Q: What does RPBE on rescaled r2SCAN geometries give for an I interstitial (I_i) in cobalt monosilicide (CoSi) [P213] (I pushes one Si aside and takes its lattice position, I2 atmosphere at 1 bar, barring compound formation) (remark: not checked against measurements; the small cell strains the interstitial, raising its energy)?
A: The log10 of the iodine solubility (atoms per host atom) at 100 °C is -155.7, the log10 of the iodine solubility (atoms per host atom) at 400 °C is -88.5 and the log10 of the iodine solubility (atoms per host atom) at 800 °C is -57.3.

Q: What does RPBE//r2SCAN+rVV10 give for the reaction Pb* + 2 F* + 2 PMe3(g) → Pb vacancy + PbF2(PMe3)2(g) at a top Pb atom (originally bonded to 7 F) on beta-PbF2 (111) (simulation cell with a 1.35 nm² cross-section parallel to the surface) (remark: not checked against measurements; the vacancy's form may be peculiar to r2SCAN+rVV10)?
A: The overall reaction energy per atom removed is 2.16 eV.

Task: estimate the PBEsol result for diffusion of the pair of substitutional Cl and a vacancy on Ru sites along the Σ9 (221)[1-10] symmetric tilt grain boundary in CsCl-type RuAl (remark: not checked against measurements).
Answer: E_segr vs the same defect in bulk RuAl (<0 = bound) -2.81 eV

Task: estimate the r2SCAN-D4//ωB97X-D3(BJ) result for the reactant complex of the gas-phase abstraction Cu(P(CH3)3)(acac) + NH2 → Cu(P(CH2)(CH3)2)(acac) + NH3 (doublet; acac: acetylacetonate) (remark: not checked against measurements).
Answer: H_rel (298 K, separated reactants as zero) -117.1 kJ mol⁻¹

Q: What does rev-vdW-DF2 give for an ordered monolayer of the phosphonic acid C18H39O3P (R-PO(OH)2 → RPO3H* + H*, R = octadecyl, H* on a surface anion) on clean rutile GeO2(110) (grafting density 4.2 molecules/nm², 3 per simulation cell) (remark: this kind of calculation missed its lab check; sensitive to the slab's thickness; not every molecule is bonded to the surface; protons moved, so the layer isn't quite the equation's product)?
A: The monolayer thickness d between the uppermost atoms of the uncoated substrate and of the molecules, neglecting H is 19.5 Å.

Q: What does HSE06 ΔSCF give for an O atom (bonded to 4 La at 2.37 to 2.52 Å; 2.7 Å from the defect's centre; 3.1 Å into the amorphous La2O3 from the interface) at an O vacancy (charge +1; spin moment 1 μB; 3.5 Å into the amorphous La2O3 from the interface) in a stack of amorphous La2O3 on amorphous HfO2 (remark: atoms' shifts narrowly missed their lab check; one small model of the interface; the mean of any spin-split line)?
A: The defect-induced shift in the O 1s binding energy of the same atom is 0.06 eV.

Task: estimate the TASK on r2SCAN geometries result for Sb-site-doped InSb (F-43m) with 9.0×10²⁰ Ge atoms per cm³ (6.25% of that sublattice) (regular array of uncharged dopant atoms, r2SCAN+rVV10-optimized cell of the undoped host, spin-orbit effects omitted) (remark: not checked against measurements).
Answer: E_V − E_F 0.314 eV and E_C − E_F 0.676 eV

Q: What does ωB97M-V/C-PCM//B3LYP-D4 give for the aqueous cleavage of the Si-N bond of SiCl(OH)2-NHSiH3 (a cluster model of nitride with leftover Cl) by HF2⁻ with NH4⁺ (explicit solvation by 3 extra waters, 1 molar etchant in preassociated form, associative channel) (remark: this method missed its lab check; the change with temperature is unreliable; ωB97M-V's Si-N barriers are far below those from measured etch rates)?
A: The lg(k/s⁻¹) per bond from Eyring theory at 80 °C and c(preassociated etchant) = 1 mol/L is 5.6.

Q: What does HISS give for interstitial Al (Al_i) in wurtzite aluminum nitride (M_tot = 1 μ_B at q = 0, M_tot = 0 μ_B at q = -1, metastable state at q = -1) (remark: such values missed their lab check)?
A: The lattice relaxation energy in charge state 0, starting from the relaxed structure of charge state -1 is 0.92 eV, the dimensionless Huang–Rhys coupling constant S for the defect relaxing in charge state 0 from its charge -1 geometry is 18, the effective vibrational energy ħΩ of the charge 0 state along the 0/-1 configuration coordinate is 45 meV, the lattice relaxation energy in charge state -1, starting from the relaxed structure of charge state 0 is 0.82 eV, the dimensionless Huang–Rhys coupling constant S for the defect relaxing in charge state -1 from its charge 0 geometry is 16 and the effective vibrational energy ħΩ of the charge -1 state along the 0/-1 configuration coordinate is 44 meV.

Q: What does r2SCAN+rVV10 with HSE06 band edges give for Ru substituting for Ge (Ru_Ge) in ordered GeSe0.75S0.25 [P-1] (ordered alloy, Wyckoff 2i, site coordination 1 S + 2 Se, d_avg = 2.53 Å) (remark: a charge may not be stable)?
A: The no-phonon line energy for hole trapping by the defect in charge state -1 is 0.96 eV, the reorganisation energy λ for hole capture by a centre of charge -1 is 0.36 eV, the ⟨ħω⟩ (h⁺ capture, initial q = -1) is 17 meV, the lower bound on the HR factor for hole capture at charge -1 is 21.8, the classical energy barrier for hole capture by multiphonon emission at charge -1 is 0.25 eV and the emission FWHM at 300 K for hole capture in charge state -1 is 0.33 eV.

Q: What does r2SCAN ΔSCF on r2SCAN+rVV10 geometries give for a surface Hf atom (bonded to 6 O, and to Cl of the adsorbate; 1.5 Å below the adsorbate-free surface's top heavy atom; one of 2 alike) beside reacted SiMe2Cl2 (split into C2H6ClSi (on Hf and O) and Cl (on Hf)) on hydroxylated monoclinic HfO2(-111) surface (2.3 terminal OH/nm², 2.3 bridging OH/nm²) (surface concentration Γ = 0.76 nm⁻²) (remark: its lab check passed, but had no case like this; its calibration, in a metal, may not carry over; other products may be lower; less sure for a transition metal in a compound)?
A: The binding energy E_b of the hafnium 4f7/2 level with respect to the vacuum level of the surface without adsorbates (calibrated to one measured line) is 21.42 eV.

Q: What does HSE06 ΔSCF on r2SCAN geometries give for an O atom (neighbours Ga at 1.87 Å (which has 6 O), In at 2.08 Å (6 O), In at 2.12 Å (5 O); 3.84 Å from the defect) at an O vacancy (charge +2; the missing O was bonded to 2 In and 2 Zn; nearest metals In at 1.8 Å, Zn at 2.0 Å, Zn at 2.3 Å, In at 3.0 Å and Ga at 3.3 Å) in In-Ga-Zn oxide (amorphous, 2:3:1 metal atomic ratio) (remark: not checked against measurements; a learned potential made the glass; without the cell's charged background, about 0.2 eV higher per unit of positive charge)?
A: The O 1s binding energy relative to the average for oxygen in the defect-free film is -0.73 eV.